Calculated properties

Within r2SCAN+rVV10, ZrFe4P2 in P42/mnm is found to have a magnetic moment of 1.3 μB per atom.